Calculated properties

crystal, system, method, remark, E_seg relative to a substitutional site in bulk Ir (negative if bound) [eV]
Ag segregated at the Σ5 (310)[001] symmetric tilt grain boundary in fcc Ir, "Ir substitutional site, 0.6 Å off the boundary plane, 1 solute/0.94 nm²", r2SCAN, this method missed its lab check, -0.31